According to r2SCAN+rVV10, monolayer h-BN on Sn(100) has an unrelaxed work of separation W$_{sep}$ of 0.291 J/m², an interlayer spacing at the contact of 3.677 Å, a WF of the contact of 4.182 eV and a vacuum-level shift ΔE$_{vac}$ upon sheet adsorption of -0.385 eV.